Computed values

crystal  theory  shortest distance across [Å]  interface dipole [eV]
Si (100) with a BaO (100) overlayer, lattice match 2  r2SCAN+rVV10  1.65  -2.73